Formula  Space group  Functional  Mean density of states in a window of roughly ±0.4 eV centred on EF [states/eV per atom]
ordered Hf1.5Ti1.5Fe2Ni  I4/mmm  DFT-LDA  0.904